Simulation summary

HfZrO<sub>4</sub> (Pc)
functional: HSE06@PBE
calculated largest energy gap near the Fermi level: 5.676 eV
calculated electronic gap between occupied and empty levels: 5.676 eV

SnGe2 (C2/m)
functional: PET-OMAD-S (machine-learned potential)
enthalpy of formation: 0.03 eV per atom

Mg<sub>3</sub>SnPb<sub>2</sub>S<sub>3</sub>Se<sub>3</sub> (Cm)
functional: PET-OMat-S (machine-learned potential)
Voigt–Reuss–Hill shear modulus: 27.53 GPa
Hill Young's modulus E<sub>H</sub>: 69.95 GPa
maximum zone-centre phonon frequency ω<sub>max</sub> of the modelled cell: 230.3 1/cm
alloy formation enthalpy from the R3m parent compounds MgPbSSe and MgSnSSe: 0.216 meV/atom

Ti<sub>4</sub>InAlC<sub>2</sub> (P-6m2), B<sub>C</sub> defect, 1 in 8
functional: DFT (PBE)
near-Fermi-level density of states (DOS, window half-width ≈ 0.4 eV): 0.397 states/eV per atom

SiGe (Imm2)
functional: PET-MAD-S 1.6 (machine-learned potential)
cell volume per atom: 21.4 Å^3/atom

Cd<sub>3</sub>Hg<sub>3</sub>S<sub>2</sub>Se<sub>4</sub> (P3m1), P<sub>Se</sub> defect (site 2 of 4), 1 in 12
functional: DFT (r2SCAN)
a: 4.280 angstrom
c-axis lattice parameter: 21.07 angstrom
average nearest-neighbor distance at the 4-coordinate dopant site: 2.477 angstrom
per-atom volume change ΔV/V<sub>0</sub>: -0.943 %

Nb2Mo3W (P3m1)
functional: PET-MAD-S 1.6 (machine-learned potential)
Voigt–Reuss–Hill shear modulus: 78.15 GPa
Hill Young's modulus E<sub>H</sub>: 203.5 GPa
maximum zone-centre phonon frequency ω<sub>max</sub> of the modelled cell: 226.7 1/cm
alloy formation enthalpy from the P-3m1 parent compounds NbMo<sub>2</sub> and NbW<sub>2</sub>: 2.893 meV/atom

MnFeB<sub>8</sub> (P2/m)
functional: DFT (LDA)
net spin moment: 0.04 μ_B/atom